ScGa7N8 (space group Cm) was studied in r²SCAN's harmonic phonons, and in part a learned potential's expansion of a structure that it relaxed and DFT didn't, where its zero-point correction to Eg calculated with r2SCAN phonons equals -264 meV, its band gap renormalization at 300 K relative to the static lattice (r2SCAN phonons) equals -334 meV and its band gap temperature coefficient near 300 K (r2SCAN phonons) equals -0.441 meV/K.